[hybrid DFT (HSE06)] Y2Ag2Se3S [Cm], at 2 GPa: theoretical E_gap = 2.57 eV
[SevenNet-0 (machine-learned potential)] MgRuCuSi [F-43m]: E_f = -0.30 eV/atom
[vdW-DF3-opt2] MnP-type WP [Pnma], +3% biaxial strain in the (001) plane: D(E) averaged from about 0.2 eV below to about 0.2 eV above E_F = 0.473 states/eV per atom, strain energy per atom = 22.37 meV per atom, mean biaxial stress (tension positive) = 8.035 GPa
[DFT-PBEsol] AgHg2LuSe2S2 [Cm] (remark: without LO-TO splitting): top zone-centre optical mode = 293 cm-1
[rev-vdW-DF2] cubic IrBaCsH6 [F-43m]: volume = 16.3 Å³/atom
[DFT (LDA)] tetragonal Al2PtNi [P4/mmm], ε_[001] = -1.6%, uniaxial: D(E) averaged from about 0.2 eV below to about 0.2 eV above E_F = 0.400 states/eV per atom, average Fermi velocity = 6.919 10⁵ m/s
[LAK] monoclinic GeSi3O8 [C2/m]: theoretical direct gap E_g,dir = 5.106 eV
[GW (G₀W₀@PBEsol)] trigonal W2Se3Te [P3m1], under biaxial strain of -3% in the (0001) plane: theoretical E_gap = 1.25 eV
[DFT (r2SCAN)] orthorhombic V2ZrCN2 [Imm2]: D(E) averaged from about 0.2 eV below to about 0.2 eV above E_F = 0.570 states/eV per atom, direction-averaged Drude plasma frequency = 4.663 eV, direction-averaged ρλ = 9.273 10⁻¹⁶ Ω m²
[PBEsol+DMFT] MgZrCo4 [F-43m]: largest long-lived d-shell local moment in the paramagnetic state = 0.407 Bohr magnetons, maximum instantaneous local moment of a d shell = 1.486 Bohr magnetons, quasiparticle mass renormalisation = 1.718
[r2SCAN+D3(BJ)] trigonal SnTaZrS6 [P3m1], at a pressure of 3 GPa: lowest optical-branch frequency at the BZ center (negative for an imaginary mode) = 33.04 cm-1
[DFT (r2SCAN)] tetragonal PbLiSb [P4/nmm]: electron effective mass m* = 0.16 m_e
[DFT-PBEsol] orthorhombic Cu3Mo [Pmmn]: D(E) averaged from about 0.2 eV below to about 0.2 eV above E_F = 0.859 states/eV per atom
[DFT-PBEsol] tetragonal CaBa4Te5 [I4/mmm], under biaxial strain of +0.8% in the (110) plane: volume = 40.5 Å³/atom
[r2SCAN+SOC] rhombohedral TiHf2N2 [R-3m], sheared by +2.25% between the [0001] and [1-100] axes: theoretical E_gap = 0.00 eV
[PET-OMAD-S (machine-learned potential)] rhombohedral W2Ta5 [R-3m] (remark: without LO-TO splitting): top zone-centre optical mode = 179 cm-1
[DFT-PBEsol] orthorhombic VTiZrO [Immm]: E_f = -1.32 eV/atom
[r2SCAN+D3(BJ)] TiF [R-3m], -1% biaxial strain in the (0001) plane: D(E) averaged from about 0.2 eV below to about 0.2 eV above E_F = 0.316 states/eV per atom, average Fermi velocity = 1.784 10⁵ m/s, strain energy per atom = 2.258 meV per atom, mean biaxial stress (tension positive) = -2.857 GPa
[hybrid DFT (HSE06)] monoclinic Ge4SnSi2C [Pm]: E_f = 0.44 eV/atom
[DFT (r2SCAN)] rhombohedral Sb4Se3 [R-3m], ε_[1-100] = +2%, uniaxial: theoretical E_gap = 0.00 eV
[hybrid DFT (HSE06)] tetragonal Pd8TeS [P-4], under biaxial strain of -2.4% in the (001) plane: D(E) averaged from about 0.2 eV below to about 0.2 eV above E_F = 0.340 states/eV per atom, strain energy per atom = 8.480 meV per atom, mean biaxial stress (tension positive) = -3.447 GPa
[DFT (r2SCAN)] RuAl5 [P-3m1]: ρ_0 × λ (∥ c) = 7.330 10⁻¹⁶ Ω m²
[PBEsol+D3] monoclinic Bi2Ag2Ba2SeS5 [Pm] (remark: doubtful: it includes the strain energy of another functional's geometry): alloy formation enthalpy from the P21/m parent compounds BaAgBiSe3 and BaAgBiS3 = 2.183 meV per atom
[DFT-PBEsol] tetragonal CdPt5 [P4/mmm]: lowest optical-branch frequency at the BZ center (negative for an imaginary mode) = 46.97 cm-1